uncovered Re(0001) surface, reaction H2 → H* + H* (dissociative adsorption), 1.05 nm² surface cell by RPBE//r2SCAN+rVV10 (remark: not checked against measurements) → adsorption energy before reaction, E(adsorbed) − E(separated) -0.20 eV, reaction energy with the separated reactants as the zero of energy, to the product -1.18 eV
diamond-cubic Ge (Fd-3m, No. 227), $\mathrm{C_{Ge}}$-$\mathrm{Al_{Ge}}$ complex, minimum-energy configuration at every charge state by DFT-HSE06 → change in defect formation energy at -1.5% volumetric strain under hydrostatic deformation, charge state -1, Fermi level at the VBM -188 meV, change in defect formation energy at +1.5% volumetric strain under hydrostatic deformation, charge state -1, Fermi level at the VBM 179 meV, formation energy relative to the unstrained crystal at -2% biaxial strain in the (001) plane, most stable orientation, defect charge -1, Fermi energy at the valence band edge -439 meV, formation energy relative to the unstrained crystal at +2% biaxial strain in the (001) plane, most stable orientation, defect charge -1, Fermi energy at the valence band edge 123 meV, strain-induced shift in formation energy for the lowest-energy defect orientation, uniaxial stress along [110], -1% strain, q = -1, E$_{F}$ = E$_{VBM}$ -149 meV, strain-induced shift in formation energy for the lowest-energy defect orientation, uniaxial stress along [110], +1% strain, q = -1, E$_{F}$ = E$_{VBM}$ 32 meV
Bi_6/ML-WS$_{2}$ (ML = monolayer), non-reacted adsorption configuration by rev-vdW-DF2 (remark: the same calculation in r2SCAN+rVV10 missed its lab check) → energy difference between heaped or upright and flat-lying structures (former minus latter) -1.91 eV
(0001)-oriented β-Si$_{3}$N$_{4}$ covered by NH$_{2}$ and NH species at respective areal densities of 6.0 and 6.0 per nm², etch step (*N)ZrF3 + HF(g) + H2O(g) → *NH + H2O(g) + ZrF4(g) (HF breaking the last Zr-N back bond, with H2O as the proton's relay; once the site has reacted with 2 HF; Zr in place of the reacting Si atom; the site also has a dative bond to *NH2), 1.50 nm² surface cell by rev-vdW-DF2//r2SCAN+rVV10 (remark: not checked against measurements) → total adsorption energy of the two co-adsorbed reactants (negative for exothermic adsorption) -1.47 eV, energy of reaction for infinitely separated reactants and products 0.17 eV, reaction energy before product desorption (relative to isolated reactants) -1.99 eV, E$_{des}$ (both gaseous products together) 2.16 eV